Formula  Theory  Remark  ΔH_diss(298 K) of the bond [kJ mol⁻¹]  Reaction free energy at 298 K and 1 bar [kJ mol⁻¹]  Reaction free energy at 500 K and 1 bar [kJ mol⁻¹]  Reaction free energy at 700 K and 1 bar [kJ mol⁻¹]
gas-phase reaction AlF3(OH2) → AlF3 + H2O  ωB97M-V//PBE0-D3(BJ)  this method missed its lab check  123.2  86  61  36